First-principles data

Q: What does r2SCAN give for CoV2Se4 [C2/m]?
A: The absolute value of the nuclear quadrupole coupling constant of vanadium is 3.57 MHz and the highest V NQR frequency is 0.749 MHz.

Q: What does r2SCAN give for MgRh3Ga2 [P-3m1]?
A: The absolute value of the nuclear quadrupole coupling constant of gallium is 1.66 MHz and the highest Ga NQR frequency is 0.828 MHz.

Q: What does r2SCAN give for In(SO4)(OH) [C2/c, #15]?
A: The absolute value of the nuclear quadrupole coupling constant of hydrogen is 0.283 MHz, the highest H NQR frequency is 0.220 MHz, the Vzz(S) is -0.65 ×10²¹ V/m², the quadrupole asymmetry parameter for sulfur is 0.96, the absolute value of the nuclear quadrupole coupling constant of sulfur is 1.09 MHz and the highest S NQR frequency is 0.621 MHz.

Q: What does r2SCAN+rVV10 give for MnNbS4 [P2/m, #10]?
A: The absolute value of the nuclear quadrupole coupling constant of niobium is 43.8 MHz and the highest Nb NQR frequency is 7.24 MHz.

Q: What does r2SCAN give for Sc2Pt9Zn [P4/mmm, #123]?
A: The absolute value of the nuclear quadrupole coupling constant of zinc is 0.771 MHz and the highest Zn NQR frequency is 0.231 MHz.

Task: estimate the r2SCAN+rVV10 result for C12H12CuN2O7S [P-1, #2].
Answer: absolute value of the nuclear quadrupole coupling constant of sulfur 2.49 MHz and highest S NQR frequency 1.37 MHz

Q: What does r2SCAN+rVV10 give for Rb3LiTh2Te6 [C2/m, #12]?
A: The absolute value of the nuclear quadrupole coupling constant of thorium is 322 MHz and the highest Th NQR frequency is 96.5 MHz.

Q: What does r2SCAN+U give for TlW2MoO8 [P-3m1, #164]?
A: The absolute value of the nuclear quadrupole coupling constant of molybdenum is 0.384 MHz and the highest Mo NQR frequency is 0.113 MHz.